Computed values

Calculations on the reaction [CH3O3S]* + MoCl5 → Cl* + [CH3O3S]MoCl4 at a full inhibitor layer of methanesulfonic acid (bound by MeSO3H + OH* → CH3SO3* + H2O; 3.6 per nm²) on amorphous Al2O3 with 7.2 OH per nm² (1.11 nm² cell, gas at 10 Pa) with transition-state theory on r2SCAN+rVV10 (remark: not checked against measurements; in the adsorbed product the ligand only bridges to the surface; one patch of a glass that a learned potential made; the slab has a lower form; with estimated vibrations) yield an Arrhenius-form activation energy for release of the gaseous product from the surface at 400 °C of 1.24 eV, a log10 of the pre-exponential factor for product desorption in s⁻¹ at 400 °C of 20.8 and a log10 k in s⁻¹ for the product desorption step at 400 °C of 11.5.